Simulation summary

amorphous InGaZnO4 (cooled at 3 K/ps), O atom (neighbours Zn at 1.95 Å (which has 3 O), Zn at 1.95 Å (4 O), Zn at 2.09 Å (5 O), In at 2.10 Å (5 O); 2.7 Å from the defect) at an O vacancy holding two H (charge 0; as two H on metals; the missing O was bonded to 1 In, 1 Ga and 1 Zn; nearest metals Zn at 2.1 Å, In at 2.1 Å, Zn at 2.7 Å, Ga at 3.0 Å and Ga at 3.1 Å); r²SCAN (remark: not checked against measurements; a learned potential made the glass; with the core hole its sign may differ); initial-state O 1s core-level binding energy shift relative to the O average in the defect-free film -0.42 eV; O 1s binding energy shift without final-state effects, relative to the same atom in the absence of the defect -0.65 eV